First-principles data

the aqueous cleavage of the Si-O bond of SiF3-OAs(OH)2 (a cluster model of arsenic-doped oxide) by acid hydrolysis with H3O⁺ (associative attack at 1 molar etchant, with 3 more water molecules included explicitly) was studied in ωB97M-V/C-PCM//B3LYP-D4 (remark: this method missed its lab check; in ωB97M-V/SMD it lies below a neighboring minimum, so is no barrier from that side; probably too high, as the hydronium must stay beside the bond), where its Gibbs energy of the third transition state relative to the separated reactants (H transfer, 25 °C) equals 65.0 kJ/mol.
Within PBEsol ΔSCF on r2SCAN+rVV10 geometries, a surface Ti atom (bonded to 8 Si, and to Cl and Mo of the adsorbate; level with the adsorbate-free surface's top heavy atom) beside intact adsorbed MoO2Cl2 on bare, unpassivated (001) surface of the C54 polymorph of TiSi₂ (coverage 0.64 × 10¹⁴ cm⁻²) (remark: its lab check passed, but had no case like this; the thin slab distorts; the surface is metastable, as it has a lower form; partly dissociated, with a bond stretched by over 18%; its calibration, in a metal, may not carry over; at best metastable, as a reacted form is lower) is found to have a core-level Ti 2p3/2 binding energy (from the Fermi level, calibrated to one measured line) of 453.94 eV.
substitutional Sn on the Se site in freestanding InSe monolayer was studied in dielectric-dependent range-separated hybrid r2SCAN (remark: the defect holds the carrier little better than the perfect sheet does; such values missed their lab check), where its transition level above valence band (+2/+1) equals -0.01 eV, its transition level below conduction band (+2/+1) equals 3.18 eV and its transition level relative to the vacuum level (+2/+1) equals -6.95 eV.
An O atom (bonded to 2 In, 1 Ga and 1 Zn; 3.40 Å from the defect) at an O vacancy holding one H (charge -1; as H on metal; the missing O was bonded to 2 In and 1 Zn; nearest metals Zn at 1.8 Å, In at 2.1 Å, In at 2.3 Å, In at 3.3 Å and In at 3.4 Å) in amorphous InGaZnO_x (In/Ga/Zn molar ratio 2/1/3) was studied in HSE06 on r2SCAN geometries (remark: such values missed their lab check; a learned potential made the glass; metals trap two of the electrons, and in HSE06 such forms are almost never as stable as charge +1; includes a lasting rearrangement of the glass), where its quadrupole coupling C_Q of ¹⁷O equals 4.08 MHz.
Within PBEsol ΔSCF on r2SCAN+rVV10 geometries, a C atom (bonded to H and 2 C; one of 3 alike) of intact adsorbed pyridine on pristine Al(111) (coverage 0.91 × 10¹⁴ cm⁻²) (remark: its lab check passed, but had no case like this; a charge-transfer final state, so the main line may lie higher) is found to have a core-level C 1s binding energy (from the Fermi level, calibrated to one measured line) of 285.08 eV.
Within r2SCAN+rVV10, tetragonal (P42/nmc) ZrO2 with Si on 6.25% of the cation sites and uncompensated vacancies on 1.56% of the O sites (stress-free, one quasi-random Zr30Si2O63 cell) (remark: not checked against measurements) is found to have a mean optical permittivity of 5.18.
The etch reaction ZnCl2(s) + CH4(g) → ZnCl(CH3)(g) + HCl(g) of bulk ZnCl₂ crystal (Pna21) was studied in ωB97M-V//r2SCAN+rVV10 (remark: only r2SCAN+rVV10 has a lab check's verdict), where its overall reaction energy per atom removed equals 2.92 eV.
gaseous Ru(CO)3(tBu-dad) (name: tricarbonyl(1,4-di-tert-butyl-1,4-diazabutadiene)ruthenium) was studied in binary-encounter-Bethe (BEB) theory on Hartree-Fock orbitals with an ωB97M-V threshold (remark: not checked against measurements; Hartree-Fock's electronic state may differ from DFT's), where its peak total electron-impact ionization cross section equals 40.3 Å² and its electron energy at the peak of the ionization cross section equals 82 eV.